r2SCAN predicts that the (110) surface of TiAuZn2 [Fm-3m] (8.7 Å film) has a DOS within ~0.2 eV of EF of 0.612 states/eV per atom. PBEsol predicts that a (110) film of AuCu2Zn (about 9 Å thick ({101} on the underlying tetragonal axes), with Hg for the outermost Au) (remark: doubtful) has a DOS within ~0.2 eV of EF of 0.309 states/eV per atom. r2SCAN predicts that the Ta₂W₄Mo (010) surface [Cm] (6.7 Å thin film) has a DOS within ~0.2 eV of EF of 0.899 states/eV per atom. HSE06+D3(BJ) gives an ultrathin sheet of TaNbAgS₄ [P3m1] (2-layer slab) a DOS within ~0.2 eV of EF of 0.291 states/eV per atom. r2SCAN predicts that the TiPd₂Zn₃ (110) surface [P4mm] (9.0 Å thin film) (remark: doubtful) has a DOS within ~0.2 eV of EF of 0.464 states/eV per atom. MS-B86bl gives NaNiO₂ [Pmmn] a DOS within ~0.2 eV of EF of 0.230 states/eV per atom. r2SCAN gives the ScV₄Ru₅ (110) surface [P4/mmm] (4.2 Å thin film) a DOS within ~0.2 eV of EF of 0.867 states/eV per atom. r2SCAN predicts that ZrAuGa [P-6m2] has a DOS within ~0.2 eV of EF of 0.287 states/eV per atom. HISS gives YCo₂Si₂ [I4/mmm] a DOS within ~0.2 eV of EF of 0.201 states/eV per atom. PBEsol predicts that the Ti₆Co₅Cu (001) surface [Immm] (6.3 Å thin film) has a DOS within ~0.2 eV of EF of 0.916 states/eV per atom and a largest single-site spin moment (m_max) of 0.000 μB. r2SCAN gives the (100) surface of Co3Pt3Ni2 [Immm] (9.1 Å film) a DOS within ~0.2 eV of EF of 0.865 states/eV per atom, a degree of spin polarisation around EF of -71.06 % and a largest single-site spin moment (m_max) of 2.183 μB. LDA predicts that the (100) surface of LaAg2Zn2 [I4/mmm] (4.3 Å film) has a DOS within ~0.2 eV of EF of 0.919 states/eV per atom. PBEsol predicts that a (001) surface slab of Co₅Ni₂ (approximately 11 Å thick, {210} in cubic notation) has a DOS within ~0.2 eV of EF of 1.043 states/eV per atom, a degree of spin polarisation around EF of -70.37 % and a largest single-site spin moment (m_max) of 1.989 μB. PBEsol predicts that the La₃BiS₂ (112̄0) surface [P3̄m1] (4.3 Å thin film) (remark: doubtful) has a DOS within ~0.2 eV of EF of 0.758 states/eV per atom. OFR2 predicts that PtPd₅Ag₄ [P4/mmm] (remark: doubtful) has a DOS within ~0.2 eV of EF of 0.798 states/eV per atom. HISS predicts that a (001) surface slab of Au₄Cu₂Zn₃ (film thickness ~12 Å, plane indexed on the ordered lattice, Pd replacing the outermost Au atoms) (remark: doubtful) has a DOS within ~0.2 eV of EF of 0.232 states/eV per atom.